Calculated properties

When a neutral O atom on As's site in (111)B-oriented GaAs with a clean 2×2 surface (1.66 nm² cell) is calculated with r2SCAN+rVV10 (remark: this method missed its lab check; includes a rearrangement of the surface), the segregation energy from the fifth atomic layer to the top atomic layer (a threefold site) (negative if favourable) is -0.79 eV and the segregation energy from the fifth atomic layer to the third atomic layer (negative if favourable) is -0.42 eV.